Computed values

Formula	Space group	Case	Functional	Remark	Result
Bi2TiO5	#8	-	r2SCAN	-	net magnetization 0.00 μB per atom
Hf8Cu5Pb2	Cmmm	-	r2SCAN	-	atomic volume 19.6 A^3/atom
La2Bi4O9	C2	(100) surface	r2SCAN+rVV10	the crystal distorts in a learned potential	electron affinity (semilocal DFT) 2.46 eV; IE (semilocal DFT) 4.30 eV
TiSiSb	P4/nmm	(001) surface, slab: large	r2SCAN	-	r²SCAN adsorption energy of F -0.39 eV
AuRh15(BO3)16	#2	-	B3LYP	-	theoretical fundamental gap including spin–orbit effects 2.01 eV; calculated density 5.98 g/cm^3; formation energy with respect to competing phases 28 meV per atom
Sr4MgTe5	#166	-	r2SCAN+rVV10	-	hydrogenic donor ionization energy ED 47.5 meV; donor Bohr radius 12.0 Å; total (electronic + ionic) dielectric constant ε0 for screening of a point charge 12.5
LuAg3Sc2S6	#157	-	r2SCAN	-	calculated density 5.05 g/cm^3; formation energy with respect to competing phases 6 meV per atom; cohesion energy 4.66 eV/atom
MgZnS2	#33	phosphorus incorporated on the sulfur sublattice (P_S)	r2SCAN, against HSE06's band edges	-	donor ionisation energy (EC − ED) 3.15 eV; defect acceptor level above the valence band edge 1.53 eV; depth of the defect's deepest level from the nearer band edge 1.53 eV; peak position of the acceptor luminescence band 2.02 eV; classical energy barrier to non-radiative capture at the defect 2.16 eV
LiHoTe2	#166	-	r2SCAN	-	atomic volume 28.6 A^3/atom
Be4GeN4	#137	-	r2SCAN	-	formation energy per atom -0.95 eV/atom
YRh3	#166	-	r2SCAN	-	formation energy per atom -0.59 eV/atom
Ho3Ga8(107)	#71	-	r2SCAN	-	surface energy per unit area 0.92 J/m²